DFT results

Crystal	Space group	System	Functional	V_cryst (AIMD, 1200 K) [A^3/atom]
IrSbP	P2_1/c	temperature: 1200, phases: crystal	DFT (r2SCAN)	19.12